Computed values

Calculations on Ni(CH3N(CH3)CH2CHN(CH3)CH3)* → Ni* + CH3N(CH3)CH2CHN(CH3)CH3* over the Al/Ni-terminated NiAl (110) surface with optB88-vdW//rev-vdW-DF2 (remark: this method puts whole depositions too far uphill) yield a surface reaction energy ΔE, each adsorbate in its own cell of 0.44 eV.
Calculations on wurtzite AlN co-doped with Mg (16.7% of cation sites) and Ta (8.33% of cation sites) (cell and ions relaxed to zero stress, one Al36Mg8Ta4N48 SQS cell, single ferroelectric domain) with DFT-PBEsol (remark: not checked against measurements) yield a piezoelectric coefficient e33 of 1.90 C/m², a piezoelectric coefficient e31 of -0.60 C/m², a piezoelectric coefficient e15 of -0.30 C/m² and a clamped-film piezoelectric coefficient e31,f of -1.41 C/m².
With rev-vdW-DF2, we obtain for I adatom on Si-terminated tetragonal MoSi2(112) (remark: this method missed its lab check on binding energies) a ΔG_ads (harmonic approximation, 200 °C, 10 Pa) of -1.73 eV, a ΔG_ads (harmonic approximation, 300 °C, 10 Pa) of -1.52 eV and a ΔG_ads (harmonic approximation, 400 °C, 10 Pa) of -1.32 eV.
With DFT-r2SCAN, we obtain for sulfur substituting for copper at the (211) twin boundary in θ-CuAl2 (solute on the Cu site 0.7 Å away from the interface plane, boundary area of 0.74 nm² per solute atom) (remark: not checked against measurements) a segregation energy relative to a substitutional site in bulk CuAl2 (negative = favorable segregation) of -0.21 eV.
Calculations on a surface Mg atom (bonded to 5 O, and to Cl of the adsorbate; 0.1 Å above the adsorbate-free surface's top heavy atom; one of 4 alike) beside intact adsorbed TiCl4 on clean MgO(100) (coverage = 0.71/nm2) with PBEsol ΔSCF on r2SCAN+rVV10 geometries (remark: its lab check passed, but had no case like this; its calibration, in a metal, may not carry over; a bond of the surface opens) yield a Mg 2p3/2 core-electron binding energy (CEBE) from the adsorbate-free substrate's vacuum level on a scale anchored to one measured line of 53.86 eV.
With LAK on r2SCAN geometries, we obtain for an In atom (bonded to 5 O at 2.07 to 2.20 Å) in a-InGaZnO4 model prepared by cooling at 270 K/ps (defect-free quenched configuration #2) (remark: such values missed their lab check, which had only other elements; a learned potential made the glass) a ¹¹⁵In nuclear quadrupole coupling constant (C_Q) of -185 MHz.
Calculations on random substitution of aluminum by ruthenium in ruthenium aluminide (Pm-3m) (concentration 12% on the aluminum sublattice, 6.1 per 100 sites overall) with LDA on PBEsol geometries (remark: run without spin, though such a defect may be magnetic) yield a Fermi-level DOS per atom of 0.91 states/(eV atom).
Calculations on an ordered monolayer of the alkyne C10H18 (R-C≡CH → RCC* + ½ H2, R = octyl) on bare (111)-oriented copper surface (4.55 molecules per square nanometre, with 1 in the computational cell) with BEEF-vdW on rev-vdW-DF2 geometries (remark: this kind of calculation missed its lab check; such changes were mostly too negative) yield a WF shift vs. uncoated substrate of -1.84 eV.
Calculations on the gas-phase dissociative electron attachment e⁻ + Ge(OH)(Me-amd) → Ge(Me-amd)⁻ (rearranged) + OH (Me-amd: N,N'-dimethylacetamidinato) with PBE0-D3(BJ)//ωB97X-D3(BJ) (remark: not checked against measurements) yield a 0 K thermochemical threshold energy of 3.99 eV.
Calculations on the gas-phase dissociative electron attachment e⁻ + Ti(OMe)2 → Ti(OMe)⁻ + OCH3 with PBE0-D3(BJ)//ωB97X-D3(BJ) (remark: not checked against measurements) yield a 0 K thermochemical threshold energy of 4.16 eV.
With optB88-vdW//rev-vdW-DF2, we obtain for an overlayer of NH2 on Si-terminated NbSi2(10-12) (slab area 1.53 × 10⁻¹⁴ cm² per cell) (remark: not checked against measurements; the surface itself rearranges; at best metastable in rev-vdW-DF2; may be far too high, as forms that rebuild the surface were set aside) an average formation energy per adsorbed species at 14.3 per square nanometre, relative to NH3 and H2 in the gas phase of -0.39 eV.
Calculations on Rh on In's site in bixbyite In2O3 (Ia-3) (on the 8a site with 6 O neighbours at a mean 2.18 Å) with r2SCAN with HSE06 band edges (remark: less sure for a partly filled d or f shell; the host's gap may be too narrow) yield a (2+/+) defect level above the top of the valence band of 0.87 eV, a (2+/+) defect level below the bottom of the conduction band of 1.74 eV, a (+/0) defect level above the top of the valence band of 1.67 eV and a (+/0) defect level below the bottom of the conduction band of 0.94 eV.
With rev-vdW-DF2//r2SCAN+rVV10, we obtain for AlMe2Cl adsorbed on bare wurtzite ZnO(10-10) (coverage 0.75 per nm², reacted: split into AlCH3Cl (on O and Zn) and CH3 (on Zn), 1 Al-C bond opened) (remark: not checked against measurements; counts from the monomer, though the vapour can be largely dimers; other products may be lower) a ΔE_ads, reactive, from the gas phase (exothermic < 0) of -2.96 eV.
With B2GP-PLYP-D3(BJ)//ωB97X-D3(BJ), we obtain for the gas-phase dissociative ionization e⁻ + MoMeCl → MoCl⁺ + CH3 + 2 e⁻ (remark: not checked against measurements) a 0 K thermochemical threshold energy of 10.36 eV.
Calculations on 4H hexagonal YScO3 (stress-free) with HSE06 on r2SCAN+rVV10 geometries (remark: not checked against measurements; the 4H hexagonal cell is probably only metastable; the 4H hexagonal cell's phonons weren't tested) yield a relative phase energy E − E(perovskite) of 393.7 meV per formula unit.
With rev-vdW-DF2//r2SCAN+rVV10, we obtain for the reaction CH3* + H* → CH4(g) (recombinative desorption) at the two atoms of the upper terrace's last dimer (Si-CH3 and Ge-H) on otherwise clean Si(001)-2×1 with rebonded SB steps (4.73 nm² cell) (remark: not checked against measurements; a structure isn't fully relaxed; its electronic state is in doubt; other bonds change too; the steps were kept buckled, though a level form with spins is lower in some methods) an energy of desorption of the gaseous product of -0.04 eV.
With DFT-HSE06, we obtain for a boron dopant on a tin site (B_Sn) in alpha-tin monoxide (Δμi = 0 for all elements, relative to the elemental phases) (remark: an unsure finite-size correction; not checked against measurements) a formation energy for EF in the middle of the band gap of -0.85 eV, a most stable charge state with the Fermi level at midgap of 1 e and a formation energy at the VBM for charge state +1 of -1.02 eV.
With ωB97M-V//ωB97X-D3(BJ), we obtain for gaseous Nb(NtBu)F⁺ (cation of: (tert-butylimido)fluoroniobium) a spin multiplicity of the ground state of 2.
With harmonic transition-state theory on RPBE//rev-vdW-DF2, we obtain for the transfer of one nitrogen atom from adsorbed NHN to the Mo/N-terminated β-Mo2N(001) surface to leave adsorbed NH a log10 k_fwd (s⁻¹) at 200 °C of 2.8, a log10 k_fwd (s⁻¹) at 300 °C of 4.7, a log10 k_fwd (s⁻¹) at 400 °C of 6.0 and a 300 °C reverse rate constant per site at unit coverages, log10(k/s⁻¹) of -7.4.
Calculations on a pair of neutral Y and Tc atoms in vacuum (lowest-lying state found, unrestricted orbitals) with scalar-relativistic r2SCAN yield a N↑ − N↓ at 0.3 Å separation of 0.00, a N↑ − N↓ at 0.35 Å separation of 2, a N↑ − N↓ at 0.6 Å separation of 0.00, a N↑ − N↓ at 0.7 Å separation of 0.00, a N↑ − N↓ at 0.8 Å separation of 0.00 and a N↑ − N↓ at 0.9 Å separation of 0.00.
Calculations on the dissociation of adsorbed CH2C(CH)C(CH2)O into adsorbed CH2C(C)C(CH2)O and H on Ru(10-11) with RPBE//rev-vdW-DF2 (remark: not checked against measurements) yield a surface reaction energy ΔE, each adsorbate in its own cell of -0.32 eV.
Calculations on extra H atom at an interstitial site near the amorphous Al2O3/amorphous In3GaZn2O8 interface (2.3 Å from interface 1 in a-Al2O3, bonded to 1 O for q = +1 and to 1 Ga + 1 In for q = -1) with TASK (remark: one site in one model; shallow levels aren't counted) yield an only stable charge state within the gap of amorphous In3GaZn2O8 of 1 e.
Calculations on a Si atom (in ClH2Si; bonded to 2 H and Cl, and to O of the surface) of the adsorbed product of the step O-H* + SiH2Cl2 → O-SiH2Cl* + HCl on hydroxylated α-Al2O3(0001) (15.3 bridging OH/nm²) (coverage = 0.73/nm2) with r2SCAN ΔSCF on r2SCAN+rVV10 geometries (remark: not checked against measurements; the product may have lower forms) yield a chemical shift of the silicon 2p3/2 binding energy relative to Si with 2 H and 2 Cl neighbours in SiH2Cl2 vapour of -2.46 eV, a Si 2p3/2 core-level shift in the initial-state approximation, referenced to Si with 2 H and 2 Cl bonded neighbours in gaseous SiH2Cl2 of -1.50 eV and a core-hole screening contribution to the Si 2p3/2 BE shift (referenced to Si with 2 H and 2 Cl bonded neighbors in SiH2Cl2 vapor) of -0.96 eV.
Calculations on gaseous SnOF (name: fluorooxotin) with B2GP-PLYP-D3(BJ)//ωB97X-D3(BJ) (remark: not checked against measurements; a ground state's spin is unsure) yield an IE_ad of 9.99 eV.